HfZr2 [P6/mmm]; AM05; lowest optical phonon frequency at Γ (imaginary shown as negative) 91.62 1/cm